Computed values

Within DFT (r2SCAN), ScCrO3 (R-3) is found to have a shear elastic modulus of 94 GPa and an elastic modulus of 244 GPa.

Within DFT (r2SCAN), hexagonal Co$_{3}$Mg$_{2}$Si (P6$_{3}$/mmc, hexagonal) is found to have a shear elastic modulus of 81 GPa and an elastic modulus of 201 GPa.

Within r2SCAN+rVV10, rocksalt ScS (Fm$\bar{3}$m, cubic) is found to have a shear elastic modulus of 62 GPa and an elastic modulus of 156 GPa.

orthorhombic FeB$_{2}$ (Pnma, orthorhombic) was studied in DFT-PBEsol, where its shear elastic modulus equals 249 GPa and its elastic modulus equals 597 GPa.

monoclinic Ca$_{3}$P$_{2}$ (C2/m, monoclinic) was studied in r2SCAN+rVV10, where its shear elastic modulus equals 24 GPa and its elastic modulus equals 60 GPa.

PN5S3F2 (R3m) was studied in r2SCAN+rVV10, where its shear elastic modulus equals 8 GPa and its elastic modulus equals 20 GPa.

sanbornite (BaSi$_{2}$O$_{5}$) was studied in r2SCAN+rVV10, where its shear elastic modulus equals 37 GPa and its elastic modulus equals 93 GPa.

monoclinic Zn$_{2}$Ge$_{2}$SbAs$_{3}$ (C2, monoclinic) was studied in r2SCAN+rVV10, where its shear elastic modulus equals 40 GPa and its elastic modulus equals 101 GPa.

Within DFT (r2SCAN), tetragonal Al$_{4}$Ag$_{8}$Sr (I4/mmm, tetragonal) is found to have a shear elastic modulus of 31 GPa and an elastic modulus of 84 GPa.

monoclinic Zn$_{3}$Rb$_{2}$F$_{8}$ (C2/m, monoclinic) was studied in r2SCAN+rVV10, where its shear elastic modulus equals 12 GPa and its elastic modulus equals 33 GPa.

monoclinic In$_{4}$Bi$_{2}$S$_{9}$ (P2$_{1}$/m, monoclinic) was studied in r2SCAN+rVV10, where its shear elastic modulus equals 22 GPa and its elastic modulus equals 55 GPa.

rhombohedral ScAg$_{3}$Cl$_{6}$ (R$\bar{3}$, rhombohedral) was studied in DFT (r2SCAN), where its shear elastic modulus equals 10 GPa and its elastic modulus equals 27 GPa.